Calculated properties

tetragonal SrTiO3 (I4/mcm), Pt on Ti's site, charge -1, spin 1/2, about C1 symmetry, nucleus: Ti with 6 O at 1.81 to 2.06 Å, 3.94 Å from the atom with the most spin | r2SCAN on HSE06 geometries (remark: not checked against measurements; some of the distortion may be the host's own) | quadrupole coupling constant eQV_zz/h for titanium-47 -32.1 MHz
clean monoclinic HfO$_2$(001), ordered monolayer of the carboxylic acid C13H10O2 (R-COOH → RCOO* + H*, R = biphenyl-4-yl, H* on a surface anion), areal density 2.53 nm⁻², 2-molecule supercell | BEEF-vdW on rev-vdW-DF2 geometries (remark: not checked against measurements; the surface may rebuild to a lower form; includes a rearrangement of the surface) | grafting energy per molecule from the vapour onto the ungrafted surface (favourable when negative) -2.50 eV
aqueous-phase scission of the silicon–germanium bond in Si(GeH$_3$)(OH)F-GeH$_3$ (a molecular model for SiGe) by the OH⁻ ion, 3 extra explicit H2O, [etchant] = 1 M, associative pathway | LC-ωPBE-D3(BJ)/SMD//B3LYP-D4 (remark: this method missed its lab check) | relative Gibbs energy of the post-reaction complex (25 °C, separated reactants as zero) -113.0 kJ mol⁻¹
Cl-covered Ir(100) at a coverage of 6.8 Cl atoms/nm², starting from the clean surface, reaction Cl(g) → Cl(surface), 1.18 nm² supercell | RPBE//r2SCAN+rVV10 (remark: r2SCAN+rVV10 missed its lab check) | mean reaction energy between zero coverage and this coverage -2.83 eV
amorphous Ga-Zn oxide (Ga:Zn = 5:1), O atom (bonded to 2 Ga and 1 Zn; 3.29 Å from the defect) at interstitial H (charge +1; as a hydroxyl; nearest metals Ga at 2.4 Å, Ga at 2.4 Å, Ga at 2.6 Å, Zn at 2.7 Å and Zn at 3.1 Å) | r2SCAN (remark: not checked against measurements; a learned potential made the glass; without the cell's charged background, about 0.2 eV higher per unit of positive charge; with the core hole its sign may differ) | O 1s XPS binding energy shift (initial-state approximation) referenced to the mean of all O sites in the defect-free film -0.40 eV | initial-state O 1s core-level shift (CLS) from the same atom's binding energy in the pristine structure -0.13 eV
Cr at the coincidence interface of Cu(111) with Ta-terminated WC-type TaN(0001), one solute atom per 0.66 nm², matched at 4:3 surface cells, rotated by 30°, TaN strained by -0.6% and -0.6% | PBEsol (remark: the same calculation in r2SCAN missed its lab check; an idealized interface, with no sites tried inside the TaN; the conductor would break within itself first) | Rice-Wang change in work of separation per solute atom, solute on the Cu fracture surface (negative if embrittling) 0.36 eV
gas-phase insertion TaH3Cp2 + SiCl2 → TaH2(SiHCl2)Cp2 | ωB97X-D3(BJ) | change in entropy from reactants to products at 298 K and 1 bar -182.1 J/(mol K) | ΔZPE of reaction 10.2 kJ mol⁻¹
gaseous SiF(NCO), name: fluoro(isocyanato)silicon | binary-encounter-Bethe (BEB) theory on G0W0 levels//ωB97X-D3(BJ) (remark: not checked against measurements) | 100 eV total electron ionisation (EI) cross-section 8.45 Å² | 200 eV total electron ionisation (EI) cross-section 7.13 Å² | 500 eV total electron ionisation (EI) cross-section 4.41 Å² | 1000 eV total electron ionisation (EI) cross-section 2.73 Å²
GaP (F-43m) at 6.25% Zn occupancy of the Ga site (1.5×10²¹ Zn atoms per cm³), neutral dopants arranged periodically, fixed undoped r2SCAN cell, without spin-orbit interaction | HSE06 on r2SCAN geometries (remark: not checked against measurements) | v$_{doped}$/v$_{undoped}$ (band velocity at the Fermi surface, supercell folding corrected) 1 | unfolded spectral weight at the Fermi wave vector k$_F$ 88 % | Zn character of the band at the Fermi surface 4.0 % | Fermi-surface band character from the original atom on the dopant site, before substitution 1.8 %
6-coordinate surface site on α-AlF$_3$(01$\bar{1}$2), reaction AlBr2* + F* → Al vacancy + AlFBr2(g) at a top Al atom (originally bonded to 6 F), 1.92 nm² supercell | RPBE//r2SCAN+rVV10 (remark: not checked against measurements; a state may be metastable) | energy required for desorption of the etch product 2.00 eV
a-GeS$_2$, reaction S-S + HBr → S-Br + H-S of one molecule with one S-S bond, lowest-lying among such bonds considered | PBE0-D3(BJ) on r2SCAN+rVV10 geometries (remark: the same calculation in r2SCAN+rVV10 missed its lab check on reaction energies; a learned potential made the glass) | E(product) − E(empty glass) − E(free molecule) -0.72 eV
aqueous cleavage of the Si-P bond of SiH2(OH)-PH2 (a cluster model of phosphorus-doped silicon) by F⁻ with NH4⁺, microsolvated by 3 additional H2O, c(preassociated etchant) = 1 mol/L, associative path | DLPNO-CCSD(T)/CBS//B3LYP-D4 plus ωB97M-V/SMD solvation (remark: this method missed its lab check; in ωB97M-V/SMD it lies below a neighboring minimum, so is no barrier from that side) | ΔG(TS3, H transfer) vs. separated reactants at 25 °C 25.3 kJ mol⁻¹
reaction SiHCl$_3$* → SiCl$_3$* + H* on Co/Si-terminated CoSi(100) precovered with 1.9 (Cp) per nm², supercell area of 1.56 nm² | optB88-vdW//rev-vdW-DF2 (remark: the same calculation in rev-vdW-DF2 missed its lab check on clean surfaces' barriers; it binds differently on the clean surface; the clean surface's cell may differ in width; the clean surface's value is doubtful) | difference in gas-referenced transition-state energy between the covered and clean surfaces (covered − clean) 0.80 eV
gallium zinc oxide (amorphous, 1 Ga per 2 Zn), O atom (neighbours Ga at 1.81 Å (which has 4 O), Zn at 1.94 Å (4 O), Zn at 2.02 Å (4 O), Zn at 2.21 Å (4 O)), defect-free quenched configuration #4, spectral broadening 1 eV, measured ZnO peak used as the energy calibration standard | r2SCAN with half a core hole (remark: such values missed their lab check; a learned potential made the glass) | O K-edge XANES onset energy at σ = 0.25 Mb 532.42 eV | centre of gravity of the oxygen K-edge X-ray absorption spectrum over 528–548 eV 539.07 eV | 1st peak energy in O K-XANES (of 3 peaks) 535.1 eV | energy of the 2nd of 3 peaks in the O K-edge XANES 537.4 eV | photon energy at the 3rd of 3 O K-edge absorption maxima 541.8 eV
lone Ni ad-atom on Mo(211) | r2SCAN+rVV10 (remark: this method missed its lab check on barriers; the slab's magnetism may be an artefact) | E$_a$ for hopping along the fast-diffusion direction 0.480 eV | second-lowest directional hopping barrier for surface diffusion 1.449 eV
H interstitial defect near the Al$_2$O$_3$–Al$_{0.25}$Ga$_{0.75}$N(0001) interface, 4.8 Angstrom into the amorphous Al$_2$O$_3$ layer from interface 1, the Ga-face (0001) Al$_{0.25}$Ga$_{0.75}$N/Al$_2$O$_3$ interface, +1 state bonded to 1 O, -1 state bonded to 1 Al, Fermi level at the top of the Al$_{0.25}$Ga$_{0.75}$N valence band, against H$_2$ molecules | r2SCAN (remark: one site in one model; the H stays a proton, with its electrons on the stack's own atoms; not checked against measurements) | formation energy (q = 0) 2.00 eV